polar orthorhombic (Pca21) HfO2 with Gd on 12.5% of the cation sites and Nb on 12.5% of the cation sites, stress-free, one quasi-random Hf24Gd4Nb4O64 cell, single domain, axis 1 the long one and 3 along the polarization as counted from fluorite by r²SCAN+rVV10 (remark: not checked against measurements) -> piezoelectric constant e33 -1.84 C/m², piezoelectric constant e31 -2.16 C/m², piezoelectric constant e32 -1.78 C/m², piezoelectric constant e15 -0.32 C/m², piezoelectric constant e24 0.80 C/m²
*CH$_2$CH(O)CHCH + *O → *CH$_2$CH(O)CHC + *OH on Ir(111) by harmonic transition-state theory on rev-vdW-DF2 (remark: this method missed its lab check on barriers) -> log10 of the forward rate constant in s⁻¹ (200 °C, per site at unit coverages) 1.8, log10 of the forward rate constant in s⁻¹ (300 °C, per site at unit coverages) 3.8, log10 of the forward rate constant in s⁻¹ (400 °C, per site at unit coverages) 5.2, log10 of the backward rate constant in s⁻¹ (300 °C, per site at unit coverages) 2.7
hydrogen-passivated Si$_{0.5}$Ge$_{0.5}$(100)-2×1 surface (one H on each dimer atom), F atom (bonded to Si of the surface; F-surface Si 1.65 Å) of reacted ClF3 (split into Cl (on Si) and 3 × F (on Si)), areal coverage of 0.82 per square nanometer by r²SCAN ΔSCF on r²SCAN+rVV10 geometries (remark: one random arrangement of the alloy; other products may be lower) -> core-level F 1s binding energy (from the vacuum level of the adsorbate-free surface, calibrated to one measured line) 690.33 eV
amorphous In-Ga-Zn oxide (In:Ga:Zn = 2:1:1), mean spectrum of 8 random O atoms, defect-free, quenched sample 1, 1 eV broadening, energy scale calibrated to ZnO's measured peak by r²SCAN with a full core hole (remark: such values missed their lab check; a learned potential made the glass) -> onset of the O K-edge absorption (where the cross-section reaches 0.25 Mb) 531.69 eV, centroid of the O K-edge absorption (over 528 to 548 eV) 538.36 eV, peak energy of the O K-edge absorption (1st of 2 peaks) 534.3 eV, peak energy of the O K-edge absorption (2nd of 2 peaks) 537.9 eV
TaC (Fm-3m), interstitial Zn by r²SCAN (remark: not checked against measurements) -> solution energy (against bulk Zn) 8.10 eV
reaction Al(C2H5)3(g) → 1/4 Al4C3(s) + 3/2 C(s) + 15/4 CH4(g) by r²SCAN+rVV10//rev-vdW-DF2 (remark: this method missed its lab check, putting depositions too far uphill) -> electronic reaction energy -2.67 eV, reaction free energy with each gas at 1 bar (200 °C) -4.17 eV, reaction free energy with each gas at 1 bar (300 °C) -4.44 eV, reaction free energy with each gas at 1 bar (400 °C) -4.70 eV
bare W(110), reaction [C7H5O]* + MoCl5 → Cl* + [C7H5O]MoCl4* at a full inhibitor layer of benzaldehyde (bound by benzaldehyde → C7H5O* + ½ H2; 2.0 per nm²), 1.48 nm² cell, gas at 10 Pa by transition-state theory on r²SCAN+rVV10 (remark: not checked against measurements; with estimated vibrations) -> Arrhenius activation energy of the reaction from the adsorbed state (400 °C) 1.41 eV, log10 of the prefactor of the reaction from the adsorbed state in s⁻¹ (400 °C) 13.2, log10 of the rate constant of the reaction from the adsorbed state in s⁻¹ (400 °C) 2.6, log10 of the reverse rate constant in s⁻¹ (400 °C) 1.6, log10 of the forward rate per site in s⁻¹, ignoring the reverse reaction (400 °C) 2.6
wurtzite-type AlN with indium substituted on 8.33% of the cation sites, (0001)-oriented film at +2% biaxial strain, single Al$_{44}$In$_4$N$_{48}$ special quasirandom structure by r²SCAN+rVV10 (remark: this method missed its lab check) -> optical permittivity perpendicular to c 4.45, optical permittivity along c 4.60